DFT results

Formula; Theory; Work of adhesion W_adh for rigid separation [J m-2]; Monolayer–substrate separation [Å]; Work function Φ of the contact [eV]; Vacuum level (VL) shift due to the added sheet [eV]
monolayer BiOCl on Ta(110); r2SCAN+rVV10; 0.769; 2.36; 5.01; -0.782
1T-TaS2/1L-MoSi2N4 contact; r2SCAN+rVV10; 0.313; 3.24; 5.20; -0.131
monolayer arsenene on Re(0001); r2SCAN+rVV10; 1.77; 2.41; 5.12; -0.723
CoSi2(111)/1L-GaSe contact; r2SCAN+rVV10; 0.348; 3.11; 5.24; -0.159